DFT results

Q: What does r²SCAN ΔSCF on r²SCAN+rVV10 geometries give for a C atom (in C2H5Zn; bonded to 3 H and C) of the adsorbed product of the step O-H* + ZnEt2 → O-ZnEt* + C2H6 on am-Al$_{2}$O$_{3}$ with a surface OH concentration of 7.2 per nm² (θ = 0.90 nm⁻²) (remark: its lab check passed, but had no case like this; one small patch, and a learned potential made the glass; the surface is metastable, as it has a lower form; the product may have lower forms)?
A: The C 1s core-level binding energy (CLBE, from the surface's pre-adsorption vacuum level, aligned to one measured peak) is 290.07 eV.

Q: What does rev-vdW-DF2 give for an adlayer of CH$_{3}$C on the Al termination of NiAl(100) (supercell area of 1.0 nm²) (remark: not checked against measurements)?
A: The E$_{f}$ per adsorbate at 1.0 nm⁻² (average, referenced to CH$_{4}$(g) and H$_{2}$(g)) is 1.39 eV, the E$_{f}$ per adsorbate at 2.0 nm⁻² (average, referenced to CH$_{4}$(g) and H$_{2}$(g)) is 1.42 eV, the E$_{f}$ per adsorbate at 3.0 nm⁻² (average, referenced to CH$_{4}$(g) and H$_{2}$(g)) is 1.57 eV, the E$_{f}$ per adsorbate at 4.0 nm⁻² (average, referenced to CH$_{4}$(g) and H$_{2}$(g)) is 1.77 eV, the E$_{f}$ per adsorbate at 5.0 nm⁻² (average, referenced to CH$_{4}$(g) and H$_{2}$(g)) is 1.86 eV and the E$_{f}$ per adsorbate at 6.0 nm⁻² (average, referenced to CH$_{4}$(g) and H$_{2}$(g)) is 1.94 eV.

Task: estimate the DD-PBE0 on HSE06 geometries result for Ga on Hf's site next to N on O's site in HfZrO4 (space group Pc) (polar orthorhombic phase, Hf and Zr in alternate (001) planes, charge +3, spin 1/2, on the O site with 1 Hf and 2 Zr at a mean 2.11 Å, about C1 symmetry, nucleus: Zr with 7 O at 2.03 to 2.36 Å, 3.31 Å from the atom with the most spin) (remark: the isotropic part is numerically unsure by about 3 MHz; the isotropic part lacks core polarization).
Answer: isotropic hyperfine parameter a for zirconium-91 -12.6 MHz

Q: What does LAK on r²SCAN geometries give for an In atom (bonded to 6 O; 2.72 Å from the defect) at an O vacancy with one H 3.4 Å away (charge -1; as H on metal; the missing O was bonded to 1 In, 1 Ga and 2 Zn; the metals nearest to the vacant site are In at 1.4 Å, In at 2.1 Å, In at 2.1 Å, Zn at 3.0 Å and Ga at 3.4 Å) in amorphous In-Ga-Zn-O (In:Ga:Zn = 4:2:3) (remark: such values missed their lab check, which had only other elements; a learned potential made the glass; metals trap two of the electrons, and in HSE06 such forms are almost never as stable as charge +1; the sign means little, as η is near 1)?
A: The ¹¹⁵In C_Q is -139 MHz.

Q: What does PBE0-D3(BJ)//ωB97X-D3(BJ) give for the pre-reactive complex for the protonolysis reaction IrCl3 + H2O2 → Ir(OOH)Cl2 + HCl in the gas phase (2S+1 = 3) (remark: not checked against measurements; strong spin-orbit coupling is left out)?
A: The H − H(separated reactants) at 298 K is -101.0 kJ/mol.

Task: estimate the rev-vdW-DF2//r²SCAN+rVV10 result for the etch step *TiCl2 + HCl(g) → *TiCl2-Cl + H (on 1 O), where Cl is shared with Ti (HCl splitting its H-Cl bond) on rutile TiO$_{2}$(110) slab chlorinated to 2.6 terminal Cl and 2.6 bridging Cl per square nanometer (initial bond lengths of one Ti at the site: Ti–O 1.83, 1.84, 1.96, 2.01 Å and Ti–Cl 2.47, 2.50 Å, 1.15 nm² cell) (remark: not checked against measurements; includes the strain of a crowded layer; other bonds change too; sensitive to the slab's thickness; the product isn't quite the equation's).
Answer: reaction energy from the separated reactants to the product -0.11 eV

Q: What does rev-vdW-DF2 give for solid Co(C15H23Si2)(cod) (C15H23Si2 has SMILES C[Si](C)(C)c1cc([Si](C)(C)C)[c-]2ccccc12) (molecular crystal, space group P21/c, 4 formula units per primitive cell)?
A: The density ρ is 1.304 g/cm³ and the length of the unique-axis lattice vector is 13.464 Å.

Q: What does r²SCAN give for In on the Sn site complexed with In on the Sn site in tetragonal SnO (q = 0) (remark: such values missed their lab check)?
A: The O 1s ΔBE (initial state, defective minus perfect crystal, 2-atom average at 2.8 Å from the defect center) is -0.12 eV, the O 1s ΔBE (initial state, defective minus perfect crystal, 2-atom average at 2.9 Å from the defect center) is -0.12 eV and the O 1s ΔBE (initial state, defective minus perfect crystal, 4-atom average at 3.8 Å from the defect center) is -0.11 eV.

Q: What does r²SCAN+rVV10 give for the band of the bend of OH bonded to two La (mixed with the bend of OH bonded to three La; the 3rd highest in wavenumber of 3 such; one mode per cell) at the reacting site before the step O-H* + MoO2Cl2 → O-MoO2Cl* + HCl on hydroxylated hexagonal La$_{2}$O$_{3}$(0001) surface with 10.0 OH/nm² (1.2 nm² surface cell) (remark: such values missed their lab check in r2SCAN+rVV10; one of several forms of this termination)?
A: The harmonic vibrational wavenumber ν̃ is 463 cm^-1 and the harmonic wavenumber with deuterium substituted for hydrogen is 365 cm^-1.

Q: What does RPBE on r²SCAN geometries give for the recoil ejection of SiCl from the surface of β-Si3N4(0001) with 6.0 NH2 and 6.0 NH per nm², then modified (NH2 replaced by Cl: 0.7 per nm²) (kick along the outward normal to the group SiCl as a whole, which has 3 Si-N bonds to the surface and whose Si lies 2.30 Å below the highest atom, 1.50 nm² cell at 0 K) (remark: not checked against measurements)?
A: The E$_{removal}$ (neutral SiCl to infinite separation, unrelaxed) is 11.39 eV.

Q: What does r²SCAN on HSE06 geometries give for Ti on the Si site complexed with Cl on the C site in 4H-SiC (4H polytype, charge +2, spin 1/2, on the quasi-cubic site of C and the quasi-cubic site of Si, about Cs symmetry, nucleus: C with 4 Si at 1.86 to 1.89 Å, 4.02 Å from the atom with the most spin, mean of 2 alike)?
A: The spin-up minus spin-down electron count in the atom's Voronoi cell is 0.011 electrons.

Task: estimate the r²SCAN on HSE06 geometries result for Cd on the Ge site in rutile GeO$_{2}$ (charge -1, spin 1/2, about D2h symmetry).
Answer: combined contribution of all cadmium atoms to the net spin magnetisation 0.18 electrons, combined contribution of all germanium atoms to the net spin magnetisation -0.01 electrons and combined contribution of all oxygen atoms to the net spin magnetisation 0.83 electrons